Computed values

Formula; Symmetry; Case; Theory; Remark; Lowest principal value of the saddle's elastic dipole less the ground state's orientation average (positive if it expands the crystal) [eV]; Middle principal value of the saddle's elastic dipole less the ground state's orientation average (positive if it expands the crystal) [eV]; Highest principal value of the saddle's elastic dipole less the ground state's orientation average (positive if it expands the crystal) [eV]
cubic CaF₂; Fm-3m, cubic; interstitial Zn (Znᵢ) diffusion, path: the lowest for long-range travel, charge 0; DFT-PBEsol; "an unconfirmed saddle; not checked against measurements"; -3.5; 2.6; 3.5
wurtzite BeO; -; interstitial Cr (Crᵢ) diffusion, path: the lowest for long-range travel, charge 0; DFT-PBEsol; "the supercell may bias an open shell's anisotropy; not checked against measurements"; -10.2; -0.2; 18.6
rutile GeO₂; -; Ge-vacancy-assisted migration of Ge-site Zr, path: the lowest for long-range travel along one line, charge -4; DFT-HSE06; "a rival form or path lies close; not checked against measurements"; -9.8; -1.3; 25.8
cubic Y2O3; Ia-3; Fe migration by the interstitial mechanism, path: the lowest for long-range travel, charge +3; DFT-r2SCAN; "the supercell may bias an open shell's anisotropy; not checked against measurements"; -9.5; 0.0; 3.1
Cu2O; Pn-3m; Ar migration by the interstitial mechanism, path: the lowest for long-range travel, charge 0; DFT-PBEsol; "not a true saddle in this method; an unconfirmed saddle; depends on the cell's size; not checked against measurements"; -15.0; -14.0; -7.0
zircon-type HfSiO₄; -; interstitial Ta (Taᵢ) diffusion, path: the lowest for long-range travel along one line, charge +2; DFT-HSE06; "a rival form or path lies close; the supercell may bias an open shell's anisotropy; not checked against measurements"; -8.7; 3.2; 8.6
zinc-blende InP; F-43m; Ga migration by the interstitial mechanism, path: the lowest for long-range travel, charge +3; DFT-r2SCAN; this method missed its lab check; 1.0; 5.4; 6.1
θ-Al₂O₃; -; interstitial Sn (Snᵢ) diffusion, path: the lowest for long-range travel along one line, charge 0; DFT-PBEsol; "a rival form or path lies close; not checked against measurements"; -1.8; 3.0; 6.9
zinc-blende GaP; -; interstitial Ge (Geᵢ) diffusion, path: the lowest for long-range travel, charge 0; DFT-HSE06; "a rival form or path lies close; not checked against measurements"; -6.6; -1.7; 8.9
rock-salt ZrN; -; Zr-vacancy-assisted migration of Zr-site Nb, path: the lowest for long-range travel; RPBE; "a rival form or path lies close; not checked against measurements"; 4.3; 9.0; 25.2
zinc-blende AlAs; F-43m, cubic; interstitial Mn (Mnᵢ) diffusion, path: the lowest for long-range travel, charge +2; DFT-PBEsol; not checked against measurements; 0.9; 2.4; 2.4
anatase TiO₂; I4₁/amd, tetragonal; interstitial La (Laᵢ) diffusion, path: the lowest for long-range travel within one plane, charge +3; DFT-r2SCAN; "a rival form or path lies close; not checked against measurements"; -15.9; -10.4; 0.4
zinc-blende ZnS; F-43m; Si migration by the interstitial mechanism, path: the lowest for long-range travel, charge 0; DFT-HSE06; "a rival form or path lies close; not checked against measurements"; -6.4; -0.1; 3.2
zinc-blende BN; -; interstitial Ni (Niᵢ) diffusion, path: the lowest for long-range travel, charge +2; DFT-PBEsol; "a rival form or path lies close; not checked against measurements"; -14.4; 5.3; 22.4
ZB GaAs; -; interstitial K (Kᵢ) diffusion, path: the lowest for long-range travel, charge +1; DFT-r2SCAN; this method missed its lab check; -5.2; -3.9; 13.3
alpha-Co; -; Co-vacancy-assisted migration of Co-site vanadium, path: the lowest for long-range travel; RPBE; "a rival form or path lies close; this method missed its lab check"; -1.5; 2.9; 6.1